Calculations on a Ga atom (bonded to 4 O; 2.71 Å from the defect) at an O vacancy holding two H (charge +2; as one H on metal and a hydroxyl; the missing O was bonded to 1 In, 1 Ga and 1 Zn; nearest metals Zn at 1.9 Å, In at 2.1 Å, Ga at 2.7 Å, Zn at 3.4 Å and Zn at 3.4 Å) in amorphous InGaZnO4 of low density (5.53 g/cm³) with LAK on r2SCAN geometries (remark: such values missed their lab check; a learned potential made the glass) yield a quadrupole coupling C_Q of ⁷¹Ga of 21.3 MHz.